r2SCAN+rVV10 run on KSn2Br5 (I4/mcm, #140) finished: rigidity modulus = 10.3 GPa, Young modulus = 25.5 GPa, Poisson's ratio σ = 0.25, mass per unit volume = 4.56 g/cm³, bulk modulus under hydrostatic loading = 16.5 GPa, A^U = 0.26